β-Ga2O3, nearest-neighbor F_O–In_Ga pair / r2SCAN meta-GGA / lowest obtained energy ΔE_min at 3.53 Å defect spacing and charge +1, measured from the closest-pair configuration: -0.01 eV / lowest obtained energy ΔE_min at 3.65 Å defect spacing and charge +1, measured from the closest-pair configuration: 0.01 eV / lowest obtained energy ΔE_min at 4.4 Å defect spacing and charge +1, measured from the closest-pair configuration: 0.02 eV
ordered Ba0.8Sr0.2O (I4/m, #87), vanadium-for-Sr substitution / r2SCAN with HSE06 band edges (remark: further charges may be stable) / N_unpaired (q = +3): 0.00 / N_unpaired (q = +2): 1 / N_unpaired (q = +1): 2
Ca2RhZn3 (R-3m), (01-12) surface, ending in 2 Zn over Ca / r2SCAN meta-GGA / work function Φ: 3.45 eV
MgPd3Al2(103) surface (P4/mmm, #123), Pd termination above MgPdAl2 / r2SCAN meta-GGA / work function Φ: 4.62 eV
DyPtSb (F-43m), C on Sb's site / r2SCAN with HSE06 band edges (remark: 4f levels left out) / (1-/0) charge transition level above the VBM: 0.01 eV / (1-/0) charge transition level below the CBM: 0.76 eV
Ba2Pt3O8(100) surface (C2/m, #12), Ba termination above 3 O, from the bulk band edges / r2SCAN meta-GGA (remark: The ionisation energy lies outside the usual range, so it may be wrong) / EA: 0.61 eV
CuAlTeSe (Cc), (110) surface, ending in Cu over Te and Cu, from the bulk band edges / HSE06 hybrid DFT / EA: 3.34 eV
ordered Hf0.5Ti0.5N (P4/mmm, #123), isolated Si impurity / r2SCAN meta-GGA (remark: it replaces Ti; with a chemical potential of -2.13 eV for the replaced atom) / impurity solution energy relative to its pure element: 2.17 eV
alpha-Al2O3 (R-3c, #167), nearest-neighbor Zn_Al–Cu_i pair / HSE06 hybrid DFT (remark: Zn_Al–Cu_i(+2) can rearrange into a lower defect; Zn_Al–Cu_i can rearrange into a lower defect) / (1+/2+) charge transition level above the VBM: 1.19 eV / (1+/2+) charge transition level below the CBM: 6.92 eV
Sr7Hf(BO3)6(11-20) surface (R-3, #148), O termination above a half layer of Sr and Sr, from the bulk band edges / HSE06 hybrid DFT / EA: -0.93 eV
wurtzite AlN (P63mc, #186), W_Al defect, in the growth regime where the defect forms most readily / r2SCAN with HSE06 band edges / E_f(q = -3, EF = E_VBM): 20.55 eV
Ge2Sb2Se5 (P-3m1, #164) / r2SCAN+rVV10 / formation enthalpy: -0.23 eV per atom
Sr3Ga2P4 (C2/c), Ga on P's site, site 8f at 0.12 0.32 0.02 / DD-RSH-CAM / (2-/1-) charge transition level above the VBM: 1.53 eV / (2-/1-) charge transition level below the CBM: 0.41 eV
polar orthorhombic ZrO2, F_O defect, 4a (0.13, 0.43, 0.36) / HSE06 hybrid DFT (remark: further charges may be stable) / 0–0 transition energy for hole capture starting from charge state 0: 5.14 eV / relaxation energy for hole capture in charge state 0: 0.97 eV / mean phonon energy ħω for hole capture at q = 0: 65 meV / lower bound on the Huang–Rhys factor S for hole capture in charge state 0: 14.9 / classical activation barrier to radiationless hole capture at a centre of charge 0: 4.48 eV / free-to-bound emission peak (radiative hole capture, initial q = 0): 4.17 eV
FeOs2O8 (P-3, #147) / r2SCAN+rVV10 / exfoliation energy normalised by in-plane area: 22.5 meV/Å^2 / exfoliation energy per atom: 47 meV per atom / N(EF) of the monolayer: 0.36 per eV per atom / work function W of the 2D sheet: 6.14 eV
Zr2Cu2In (P42/mnm, #136), v_Zr[0] defect, Wyckoff position 4g (0.31, 0.69, 0), Zr-rich limit / r2SCAN meta-GGA / energy of formation with atoms fixed at their unrelaxed positions: 2.90 eV / ΔM_tot: -2.4 μ_B